Nb₃W₂Mo₂ [R-3m, no. 166] / DFT-PBEsol / density of states within about 0.2 eV of the Fermi level: 0.512 states/eV per atom
Hf₃SSe₂Te₃ [P3m1, no. 156], +1.6% biaxial strain in the (0001) plane, other dimensions held / rev-vdW-DF2 / density of states within about 0.2 eV of the Fermi level: 0.219 states/eV per atom / energy relative to the unstrained cell: 4.251 meV/atom / mean in-plane stress, positive in tension: 1.591 GPa
CrB-type NbB, +1% biaxial strain in the (010) plane / DFT-PBEsol / density of states within about 0.2 eV of the Fermi level: 0.236 states/eV per atom / mean Fermi velocity: 5.823 10⁵ m/s / energy relative to the unstrained cell: 4.271 meV/atom / mean in-plane stress, positive in tension: 6.208 GPa
BiSe2 [R-3m] / r²SCAN+D3(BJ) / density of states within about 0.2 eV of the Fermi level: 0.812 states/eV per atom
Sr₂MgHg₃ [Cm, no. 8] / DFT-HSE06 / density of states within about 0.2 eV of the Fermi level: 0.560 states/eV per atom
IrRu₈ [I4/mmm, no. 139] / AM05 / density of states within about 0.2 eV of the Fermi level: 1.031 states/eV per atom
Co2In2Cu [R3m] / DFT-PBEsol / density of states within about 0.2 eV of the Fermi level: 1.075 states/eV per atom / spin polarisation near the Fermi level: -57.25 % / largest spin moment on one atom: 1.316 μB
Ba₂Ag₂TiSe₄S [Cm, no. 8] / optB88-vdW / density of states within about 0.2 eV of the Fermi level: 0.124 states/eV per atom